DFT results

1. clean (10$\bar{1}$0)-oriented GaN surface, C atom (in C6O5W; bonded to W, and to N of the surface) of reacted W(CO)6 (split into C6O5W (on Ga and N) and O (on Ga)), coverage 1.01 per nm²: r²SCAN+rVV10 (remark: other products may be lower) C–W bond length 2.11 angstrom, C–N bond length to the surface 1.18 angstrom, vertical distance above the highest heavy atom of the adsorbate-free surface 2.3 angstrom